{"formula": "magnesium lutetium titanium oxide (MgLu2TiO6)", "sg": "R-3, no. 148", "xc": "MACE-MPA-0 (machine-learned potential)", "lowest optical-branch frequency at the BZ center (negative for an imaginary mode) [cm^-1]": 111.1}
{"formula": "RbSbTe2", "sg": "R3m", "xc": "DFT-PBEsol", "lowest optical-branch frequency at the BZ center (negative for an imaginary mode) [cm^-1]": 56.51}
{"formula": "V3SiC", "sg": "Pnma, no. 62", "xc": "DFT-PBEsol", "lowest optical-branch frequency at the BZ center (negative for an imaginary mode) [cm^-1]": 123.5}
{"formula": "TaIrAl", "sg": "P-62m", "xc": "PET-MAD-S 1.6 (machine-learned potential)", "lowest optical-branch frequency at the BZ center (negative for an imaginary mode) [cm^-1]": 50.04}
{"formula": "GaGe2Sb", "sg": "I-42d, no. 122", "xc": "DFT-PBEsol", "lowest optical-branch frequency at the BZ center (negative for an imaginary mode) [cm^-1]": 55.26}
{"formula": "Cu3SbTe4", "sg": "Pmn2_1, no. 31", "xc": "DFT-PBEsol", "lowest optical-branch frequency at the BZ center (negative for an imaginary mode) [cm^-1]": 31.24}
{"formula": "strontium zinc oxide (SrZnO2)", "sg": "R-3m, no. 166", "xc": "vdW-DF-cx", "lowest optical-branch frequency at the BZ center (negative for an imaginary mode) [cm^-1]": 116.4}
{"formula": "Ta2RuSi2", "sg": "C2/m", "xc": "SevenNet-l3i5 (machine-learned potential)", "lowest optical-branch frequency at the BZ center (negative for an imaginary mode) [cm^-1]": 83.22}
{"formula": "Sc4RhPd2Ag intermetallic", "sg": "R-3m, no. 166", "xc": "DFT-PBEsol", "lowest optical-branch frequency at the BZ center (negative for an imaginary mode) [cm^-1]": 72.63}
{"formula": "Pd3CuGa2 intermetallic", "sg": "Ibam, no. 72", "xc": "MACE-MPA-0 (machine-learned potential)", "lowest optical-branch frequency at the BZ center (negative for an imaginary mode) [cm^-1]": 44.81}
{"formula": "ZrSnS3Se", "sg": "Pmn2_1, no. 31", "xc": "PET-OMat-S+D3(BJ) (machine-learned potential)", "lowest optical-branch frequency at the BZ center (negative for an imaginary mode) [cm^-1]": 26.35}
{"formula": "Ir4CuAl5 intermetallic", "sg": "P4/mmm, no. 123", "xc": "DFT-PBEsol", "lowest optical-branch frequency at the BZ center (negative for an imaginary mode) [cm^-1]": 63.56}
{"formula": "SrAu6Ge", "sg": "R-3m", "xc": "PET-OMat-S (machine-learned potential)", "lowest optical-branch frequency at the BZ center (negative for an imaginary mode) [cm^-1]": 32.60}
{"formula": "BaGeAs2", "sg": "I-42d, no. 122", "xc": "PET-MAD-S 1.6 (machine-learned potential)", "lowest optical-branch frequency at the BZ center (negative for an imaginary mode) [cm^-1]": 59.58}
{"formula": "Mg3Y3IrZn2 intermetallic", "sg": "P-62m, no. 189", "xc": "DFT-PBEsol", "lowest optical-branch frequency at the BZ center (negative for an imaginary mode) [cm^-1]": 83.10}
{"formula": "magnesium platinum silver oxide (Mg2PtAg3O6)", "sg": "C2/m, no. 12", "xc": "MACE-MPA-0 (machine-learned potential)", "lowest optical-branch frequency at the BZ center (negative for an imaginary mode) [cm^-1]": 68.07}